Calculations on an added Ba atom in organosilicate glass (SiCOH), methyl-to-silicon ratio 2:3 (defect charge +2, energetically preferred site of each cell, arithmetic mean over cells) with r²SCAN (remark: this method missed its lab check; the glass is a bond-switching model) yield a nearest-neighbor distance of Ba of 2.73 angstrom.